Computed values

compound & symmetry & theory & result \\
\hline
hexagonal La$_{4}$MnOSe$_{6}$ & P6$_{3}$mc & r2SCAN & band gap pressure coefficient -36.9 meV/GPa; computed band-gap deformation potential dE_g/d ln V 2.49 eV; computed a$_{V}$ (lowest direct gap) 2.33 eV; d(log moment)/d(log volume) 0.13; bulk modulus (K) 67.5 GPa \\
CaTeO4 & I41/a & r2SCAN & band gap pressure coefficient 17.9 meV/GPa; computed band-gap deformation potential dE_g/d ln V -1.53 eV; computed a$_{V}$ (lowest direct gap) -1.53 eV; bulk modulus (K) 85.3 GPa \\
monoclinic C$_{4}$HBr$_{2}$NO$_{2}$ & P2$_{1}$/c & r2SCAN+rVV10 & band gap pressure coefficient -191 meV/GPa; computed band-gap deformation potential dE_g/d ln V 2.70 eV; computed a$_{V}$ (lowest direct gap) 2.57 eV; bulk modulus (K) 14.1 GPa \\
CoReO4 & Cmmm & r2SCAN+U & band gap pressure coefficient -8.9 meV/GPa; computed band-gap deformation potential dE_g/d ln V 1.56 eV; d(log moment)/d(log volume) 0.25; bulk modulus (K) 175 GPa \\